{"formula": "La₉In₃C₂", "sg": "P3̄m1", "case": "neutral Inᵢ center, 28-atom cell, from the pure elements", "xc": "PBEsol", "formation energy E_f [eV]": 1.24}
{"formula": "Rb₃NaRu₂O₈", "sg": "P3̄m1", "xc": "HSE06", "calculated energy gap between occupied and unoccupied states [eV]": 2.442, "highest spin magnetic moment among all atomic sites [Bohr magnetons]": 0.934}
{"formula": "Mg₂Ru₂P", "sg": "P4/mbm", "case": "(100) slab, 9.0 Å film", "xc": "HSEsol", "remark": "doubtful: the k-mesh, or the interpolation on it, may be too coarse", "work function φ [eV]": 3.38}
{"formula": "Pb₂CdSSe₂", "sg": "Imm2", "xc": "HSE12s", "remark": "doubtful", "me* [m₀]": 0.18}
{"formula": "MgTe₂", "sg": "Pnnm", "case": "Se_{Te} center, 1 in 32", "xc": "PBEsol", "energy of substitution [eV]": -0.33}
{"formula": "Nb₃Au", "sg": "P4/mmm", "case": "Cd_{Au} center, 1 in 8", "xc": "LDA", "remark": "doubtful: it includes the strain energy of another functional's geometry", "energy of substitution [eV]": 0.74}
{"formula": "SrScPd2Al", "sg": "I-4m2", "case": "(100) surface, 8.5 Å film", "xc": "LDA", "work function φ [eV]": 3.53}
{"formula": "La₄PoTe₃", "sg": "Pm3̄m", "case": "Bi_{Po} center, 1 in 4", "xc": "r2SCAN+SOC", "near-Fermi-level density of states (DOS, window half-width ≈ 0.4 eV) [states/eV per atom]": 0.686}
{"formula": "YAuSi", "sg": "P-6m2", "case": "(11-20) surface, 8.5 Å film", "xc": "r2SCAN+SOC", "work function φ [eV]": 3.98}
{"formula": "2H-CuAlO₂", "sg": "P6₃/mmc", "case": "Bi_{Cu} center, 1 in 8", "xc": "r2SCAN+D3(BJ)-ATM", "energy of substitution [eV]": 1.40}
{"formula": "HfTiGe₂O₈", "sg": "P2", "case": "neutral Va_{Ge} center (site 2 of 2), 24-atom cell, from the pure elements", "xc": "PBEsol", "formation energy E_f [eV]": 11.07}
{"formula": "α-ZrI₂", "case": "freestanding sheet, 4 layers", "xc": "rVV10", "electron affinity χ [eV]": 3.88}